[r2SCAN] MgBa2 (I4/mmm): mean Bader basin volume (Ba) = 47.1 Å³, mean Bader basin volume (Mg) = 57.8 Å³
[r2SCAN] GaPtScGe (Amm2): mean Bader basin volume (Sc) = 11.4 Å³, mean Bader basin volume (Pt) = 23.2 Å³, mean Bader basin volume (Ga) = 15.1 Å³, mean Bader basin volume (Ge) = 18.0 Å³
[r2SCAN] ordered Ni3Sn0.75Ge0.25 (P4/mmm): mean Bader basin volume (Ni) = 11.5 Å³, mean Bader basin volume (Sn) = 14.7 Å³, mean Bader basin volume (Ge) = 12.6 Å³
[r2SCAN] AuTl3K4O8 (C2/m): mean Bader basin volume (K) = 18.1 Å³, mean Bader basin volume (Tl) = 17.0 Å³, mean Bader basin volume (Au) = 17.5 Å³, mean Bader basin volume (O) = 14.2 Å³
[r2SCAN+rVV10] K6Tl2Sb3 (C2/c): mean Bader basin volume (K) = 24.7 Å³, mean Bader basin volume (Tl) = 36.9 Å³, mean Bader basin volume (Sb) = 58.9 Å³
[r2SCAN] Tl2Mn3S6 (C2/m): mean Bader basin volume (Tl) = 29.0 Å³, mean Bader basin volume (Mn) = 9.8 Å³, mean Bader basin volume (S) = 24.8 Å³
[r2SCAN] FePd9Au2 (P4/mmm): mean Bader basin volume (Fe) = 10.6 Å³, mean Bader basin volume (Pd) = 15.2 Å³, mean Bader basin volume (Au) = 17.3 Å³
[r2SCAN] Ba3Zn2Ga2 (C2/m): mean Bader basin volume (Ba) = 32.1 Å³, mean Bader basin volume (Zn) = 28.6 Å³, mean Bader basin volume (Ga) = 36.6 Å³
[r2SCAN] AlAuY (Pnma): mean Bader basin volume (Y) = 15.8 Å³, mean Bader basin volume (Au) = 34.7 Å³, mean Bader basin volume (Al) = 11.8 Å³
[r2SCAN+U] Mn2P5O15 (P2/c): mean Bader basin volume (Mn) = 9.1 Å³, mean Bader basin volume (P) = 2.8 Å³, mean Bader basin volume (O) = 15.9 Å³
[r2SCAN] AuGa (Pnma): mean Bader basin volume (Au) = 21.6 Å³, mean Bader basin volume (Ga) = 13.9 Å³
[r2SCAN] Am2NpN4 (Pbam): mean Bader basin volume (Np) = 15.0 Å³, mean Bader basin volume (Am) = 17.9 Å³, mean Bader basin volume (N) = 13.1 Å³